At the ωB97X-D3(BJ) level, gaseous GeF(NH2)3⁻ (doublet, anion of: triaminofluorogermane) (remark: the ion is at best metastable) shows a widest N–Ge–N angle of 114 degrees.